Simulation summary

compound & symmetry & case & functional & remark & result \\
\hline
Ni5AlAs & P4/mmm & - & v2-sregTM & - & optical reflectance for 589 nm light 65.25 %; n(589 nm) 2.330; absorption index k at 589 nm 3.966; n(193 nm) 1.582; absorption index k at 193 nm 1.987 \\
Ca2Mg5Si3 & P4mm & on the lattice of Sr2Mg5Si3 & r2SCAN meta-GGA & - & optical reflectance for 589 nm light 50.52 %; n(589 nm) 4.176; absorption index k at 589 nm 2.639; n(193 nm) 0.572; absorption index k at 193 nm 1.914 \\
Mg2Hg2Zn3CuS8 & Pm & on the lattice of Mg2Hg2Zn3CdS8 & DFT (PBEsol) & - & optical reflectance for 589 nm light 18.93 %; n(589 nm) 2.502; absorption index k at 589 nm 0.283; n(193 nm) 2.318; absorption index k at 193 nm 1.852 \\
Mg3YTe4 & Cmmm & (001) plane strained biaxially by +3% & optPBE-vdW & - & optical reflectance for 589 nm light 26.88 %; n(589 nm) 3.128; absorption index k at 589 nm 0.270; n(193 nm) 1.191; absorption index k at 193 nm 1.999 \\
MgZnSiAl2 & I4mm & - & DFT-LDA & - & optical reflectance for 589 nm light 66.37 %; n(589 nm) 5.464; absorption index k at 589 nm 4.817; absorption index k at 193 nm 2.157 \\
Mg3Y3PtCoAl & P-6 & - & DFT (PBEsol) & - & optical reflectance for 589 nm light 60.80 %; n(589 nm) 2.466; absorption index k at 589 nm 3.626; n(193 nm) 1.079; absorption index k at 193 nm 1.937 \\
NbCo4Ti5 & P4/mmm & - & DFT (PBEsol) & - & optical reflectance for 589 nm light 54.63 %; absorption index k at 589 nm 3.229; n(193 nm) 0.714 \\
Co4N & Pm-3m & pressurized to 8 GPa & DFT (PBEsol) & - & optical reflectance for 589 nm light 56.34 %; n(589 nm) 2.442; absorption index k at 589 nm 3.244; n(193 nm) 1.598; absorption index k at 193 nm 1.747 \\
PtNi2Al3 & P4/mmm & - & r2SCAN meta-GGA & - & optical reflectance for 589 nm light 38.30 %; n(589 nm) 2.428; absorption index k at 589 nm 1.997; n(193 nm) 1.996; absorption index k at 193 nm 2.096 \\
D022 NbPd3 & - & - & r2SCAN meta-GGA & - & optical reflectance for 589 nm light 53.88 %; n(589 nm) 4.734; absorption index k at 589 nm 2.860; n(193 nm) 0.940; absorption index k at 193 nm 2.278 \\
Lu2Os2O7 & Fd-3m & - & DFT (PBEsol) & doubtful & optical reflectance for 589 nm light 4.913 %; n(589 nm) 1.569; absorption index k at 589 nm 0.015; n(193 nm) 2.990; absorption index k at 193 nm 0.875 \\
CaAuBi & P63mc & - & MS-PBEl & - & optical reflectance for 589 nm light 53.74 %; n(589 nm) 4.536; absorption index k at 589 nm 2.928; n(193 nm) 1.203; absorption index k at 193 nm 2.014 \\
Lu2Mo2C3 & C2/m & (001) plane strained biaxially by +1.5% & DFT (PBEsol) & - & optical reflectance for 589 nm light 48.66 %; n(589 nm) 3.325; absorption index k at 589 nm 2.683; n(193 nm) 2.036; absorption index k at 193 nm 2.154 \\
RhSeSO8 & Cm & pressurized to 4 GPa & r2SCAN+D3(BJ) & - & optical reflectance for 589 nm light 13.10 %; n(589 nm) 2.111; absorption index k at 589 nm 0.195; n(193 nm) 1.675; absorption index k at 193 nm 0.828 \\
Ba4PbSeI2 & P2/m & - & r2SCAN meta-GGA & - & optical reflectance for 589 nm light 24.13 %; n(589 nm) 2.519; absorption index k at 589 nm 0.948; n(193 nm) 1.681; absorption index k at 193 nm 1.354 \\
TiAl3-type Pd3In & - & shear strain of +3.6% between the [100] and [001] directions & SOGGA & - & optical reflectance for 589 nm light 63.10 %; n(589 nm) 2.460; absorption index k at 589 nm 3.833; n(193 nm) 1.432; absorption index k at 193 nm 1.434 \\
CdSn2Se3 & I4/mmm & - & TASK & - & optical reflectance for 589 nm light 46.54 %; n(589 nm) 4.647; absorption index k at 589 nm 1.697; n(193 nm) 1.041; absorption index k at 193 nm 1.709 \\
MgCd2Zn2O5 & I-4m2 & under biaxial strain of +1.6% in the (001) plane, other dimensions fixed & HSE06 hybrid DFT & - & optical reflectance for 589 nm light 16.61 %; n(589 nm) 2.352; absorption index k at 589 nm 0.218; n(193 nm) 1.889; absorption index k at 193 nm 0.447 \\
CdHfF6 & P4/mmm & -2.25% biaxial strain in the (001) plane, other dimensions held & DFT (PBEsol) & doubtful: the smearing may have much effect on the result & optical reflectance for 589 nm light 2.144 %; n(589 nm) 1.343; absorption index k at 589 nm 0.011 \\
RuPd3Co2 & P3m1 & - & DFT (PBEsol) & - & optical reflectance for 589 nm light 75.53 %; n(589 nm) 2.195; absorption index k at 589 nm 5.067; n(193 nm) 0.893; absorption index k at 193 nm 1.891 \\
Sc2ZnGeO5 & P3m1 & - & HSE06+BSE & - & optical reflectance for 589 nm light 18.86 %; n(589 nm) 2.535 \\
zeta′-Au5Sn & - & shear strain of +3% between the [0001] and [1-100] directions & DFT (PBEsol) & - & optical reflectance for 589 nm light 69.37 %; n(589 nm) 1.786; absorption index k at 589 nm 3.945; n(193 nm) 1.587; absorption index k at 193 nm 1.743 \\
CoPt2Ni3Si6 & P4mm & - & SG4 & - & optical reflectance for 589 nm light 50.32 %; n(589 nm) 3.489; absorption index k at 589 nm 2.818; n(193 nm) 1.914; absorption index k at 193 nm 2.528 \\
PtGe & P6_3/mmc & cell parameters taken from NiGe & r2SCAN meta-GGA & doubtful: two programs disagree under PBEsol & optical reflectance for 589 nm light 59.68 %; n(589 nm) 2.143; absorption index k at 589 nm 3.374; n(193 nm) 2.170 \\